First-principles data

Task: estimate the TASK result for AcBa2Cl2LaO4 (Amm2) (remark: doubtful).
Answer: m_h* (harmonic average over directions) 3.373 m0

Q: What does GGA-PBEsol give for AlAuTa2 (I4/mmm)?
A: The formation energy is -0.26 eV atom⁻¹.

Task: estimate the GGA-PBEsol result for Ce2MnIr4As3 (P-4m2) (remark: not the ground state).
Answer: B_0 180 GPa

Task: estimate the r²SCAN result for Co2Fe5Pt (R3m) (+3% biaxial strain in the (0001) plane).
Answer: volume 12.7 Å^3/atom

Task: estimate the EAM (force field) result for PdPt5Ta4 (P4/mmm) (+4.5% uniaxial strain along [100], other dimensions held).
Answer: ΔE vs. the undeformed cell 27.57 meV per atom and σ_uniaxial (tensile > 0) 10.56 GPa

Task: estimate the MACE-MPA-0 (machine-learned potential) result for As3BiGa4 (P-43m) (+3% shear strain between [001] and [110]).
Answer: ΔE vs. the undeformed cell 2.373 meV per atom and shearing stress (τ) 0.970 GPa

Q: What does HSE give for BiCd2O6P (Cmc21)?
A: The theoretical minimum direct band gap is 3.995 eV.

Task: estimate the PET-MAD-S 1.6 (machine-learned potential) result for Ga2PbPt2 (P63/mmc).
Answer: softest optical mode frequency at q = 0 (negative if unstable) 44.21 cm^-1

Task: estimate the PBEsol+U result for LaMnO6Sb (P312) (-2% biaxial strain in the (0001) plane).
Answer: maximum local spin moment 2.999 Bohr magnetons

In the lab, unstrained VO2 (monoclinic, P21/c) shows a band gap of 0.7 eV (low-temperature semiconducting phase).
Task: estimate the r²SCAN result for paramontroseite VO2 (Pnma) (-2.4% biaxial strain in the (010) plane).
Answer: theoretical energy band gap 0.00 eV

Q: What does PBEsol+SOC give for COPr (C2/m) (on the lattice of LaCO)?
A: The near-Fermi-level density of states (DOS, window half-width ≈ 0.2 eV) is 2.025 states/eV per atom, the maximum local spin moment is 1.822 Bohr magnetons and the maximum absolute local orbital moment is 1.568 Bohr magnetons.

Task: estimate the rVV10 result for C4H4Br2HgN2 (C2/c) (remark: doubtful).
Answer: m_h* (harmonic average over directions) 0.851 m0

Q: What does r²SCAN give for MnPd5 (Amm2) (+0.75% uniaxial strain along [100])?
A: The magnetic moment per atom is 0.00 μ_B/atom.

Q: What does PET-OMat-S (machine-learned potential) give for Mg2Cd5S5Se2 (Cm)?
A: The Voigt–Reuss–Hill shear modulus is 17.25 GPa, the isotropic Young's modulus in the Voigt–Reuss–Hill (VRH) scheme is 46.45 GPa, the Poisson's ratio ν_H in the Hill approximation is 0.346, the polycrystalline longitudinal sound velocity is 4.181 km/s, the speed of sound (shear waves, polycrystal) is 2.027 km/s and the Debye characteristic temperature from elastic data is 228.2 K.

Q: What does r2SCAN+D3(BJ) give for SiCl3 (R-3) (at 1 GPa)?
A: The volume is 26.0 Å^3/atom.

Task: estimate the OFR2 result for O3PbV (P4/mmm).
Answer: near-Fermi-level density of states (DOS, window half-width ≈ 0.4 eV) 0.412 states/eV per atom

Q: What does PBEsol+DMFT give for Ti2Ta2CoAl7 (Imm2) (-1% biaxial strain in the (001) plane)?
A: The largest screened d-shell local moment in the paramagnetic phase is 0.377 Bohr magnetons, the maximum instantaneous local moment of a d shell is 1.633 Bohr magnetons and the quasiparticle mass enhancement factor m*/m_b is 1.266.

Task: estimate the HSE result for RbKZnS (F-43m) (remark: doubtful).
Answer: conduction-band effective mass 0.50 m0

Task: estimate the r²SCAN result for MgNi5Sn (P4/mmm).
Answer: formation energy 0.02 eV atom⁻¹

Q: What does GGA-PBEsol give for Cu4HfPd4Ti2Zn4Zr (I-42m)?
A: The near-Fermi-level density of states (DOS, window half-width ≈ 0.4 eV) is 0.643 states/eV per atom.

Task: estimate the HSE result for FeIO6Rb (P312) (at 20 GPa).
Answer: volume 12.3 Å^3/atom

Task: estimate the r2SCAN+D3(BJ) result for C28H12F4N4O2S2 (P-1) (at 4 GPa) (remark: doubtful: two programs disagree under rVV10).
Answer: conduction-band effective mass 1.23 m0

Q: What does HSE give for Cd5SSeTe3 (Cm)?
A: The formation energy is -0.63 eV atom⁻¹.

Q: What does LDA give for NiPbTi (F-43m) (on the lattice of TiPtPb)?
A: The Voigt–Reuss–Hill shear modulus is 39.31 GPa, the isotropic Young's modulus in the Voigt–Reuss–Hill (VRH) scheme is 97.57 GPa, the second-order elastic constant C11 is 122.4 GPa, the second-order elastic constant C12 is 33.05 GPa and the second-order elastic constant C44 is 36.09 GPa.